Simulation summary

## Y4AlSe3 (I4/mmm)
r2SCAN meta-GGA results
total magnetic moment per atom: 0.00 μB/atom

## TiNb3O6 (titanium niobium oxide) (R-3)
r2SCAN+U results
total magnetic moment per atom: 0.00 μB/atom

## BiSc7In24S48 (bismuth scandium indium sulfide) (R3)
HSE06 hybrid DFT results
total magnetic moment per atom: 0.00 μB/atom

## ordered HgTe0.25S0.75 (Pmn2_1)
r2SCANh results
total magnetic moment per atom: 0.00 μB/atom

## Ag2TeBr6 (R-3)
r2SCAN+D4 results
total magnetic moment per atom: 0.00 μB/atom

## V64AgSi31C32 (P-6m2)
r2SCAN meta-GGA results
total magnetic moment per atom: 0.00 μB/atom

## ε-HfH2 (I4/mmm)
r2SCAN meta-GGA results
total magnetic moment per atom: 0.00 μB/atom

## Sr4IrO6 (R-3c)
r2SCAN meta-GGA results
remark: the magnetic order is undecided
total magnetic moment per atom: 0.09 μB/atom

## ordered ZnSn0.5Si0.5As2 (I-4)
r2SCAN+rVV10 results
total magnetic moment per atom: 0.00 μB/atom

## Hf-Co-In compound Hf3Co2In3 (Cmcm)
r2SCAN meta-GGA results
remark: the magnetic order is undecided
total magnetic moment per atom: 0.00 μB/atom

## Al2SiS (I-42d)
HSE06+D3 results
total magnetic moment per atom: 0.00 μB/atom

## PdGe2 (I4/mcm)
r2SCAN meta-GGA results
total magnetic moment per atom: 0.00 μB/atom

## Ba16O15S (Im-3m)
DFT (PBEsol) results
total magnetic moment per atom: 0.00 μB/atom

## CoIn2 (Fddd)
DFT (PBEsol) results
total magnetic moment per atom: 0.00 μB/atom

## Rh7Sb (rhodium antimonide) (Fm-3m)
r2SCAN meta-GGA results
total magnetic moment per atom: 0.00 μB/atom

## Ba2Ga3Ge (barium gallium germanide) (Pmm2)
r2SCAN+rVV10 results
total magnetic moment per atom: 0.00 μB/atom

## HfTi5N5 (hafnium titanium nitride) (Cm)
r2SCAN meta-GGA results
total magnetic moment per atom: 0.00 μB/atom

## NaBa4B3N6 (Im-3m)
r2SCAN meta-GGA results
total magnetic moment per atom: 0.00 μB/atom

## LuRh4B4 (lutetium rhodium boride) (P4_2/nmc)
r2SCAN meta-GGA results
total magnetic moment per atom: 0.00 μB/atom

## Pt3Bi2Se2 (platinum bismuth selenide) (I2_13)
r2SCAN meta-GGA results
total magnetic moment per atom: 0.00 μB/atom

## Sr3TcO6 (strontium technetium oxide) (P2_1/c)
r2SCAN meta-GGA results
remark: the magnetic order is undecided
total magnetic moment per atom: 0.10 μB/atom

## LiZn2Ga (Fm-3m)
r2SCAN meta-GGA results
total magnetic moment per atom: 0.00 μB/atom

## Ac2TlGe2 (actinium thallium germanide) (P4/mbm)
r2SCAN meta-GGA results
total magnetic moment per atom: 0.00 μB/atom

## ZrMoO4 (zirconium molybdenum oxide) (C2/m)
vdW-DF-cx results
total magnetic moment per atom: 0.00 μB/atom

## cation-ordered orthorhombic ZnTiN2
r2SCAN+rVV10 results
total magnetic moment per atom: 0.00 μB/atom

## CrRe2O8 (chromium rhenium oxide) (P-3m1)
r2SCAN meta-GGA results
remark: the magnetic order is undecided
total magnetic moment per atom: 0.18 μB/atom

## Hg3TeI4 (I-4m2)
r2SCAN+rVV10 results
total magnetic moment per atom: 0.00 μB/atom

## YCu3O4 (Pm-3n)
r2SCAN meta-GGA results
total magnetic moment per atom: 0.00 μB/atom

## Ca2GeO4 (Pnma)
HSE06 hybrid DFT results
total magnetic moment per atom: 0.00 μB/atom

## Pt3Ga5Ge (platinum gallium germanide) (C2/c)
r2SCAN meta-GGA results
total magnetic moment per atom: 0.00 μB/atom

## Zn2SnO4 (zinc tin oxide) (P4_122)
r2SCAN+rVV10 results
total magnetic moment per atom: 0.00 μB/atom

## PoO2 (Pbca)
HSE06 hybrid DFT results
total magnetic moment per atom: 0.00 μB/atom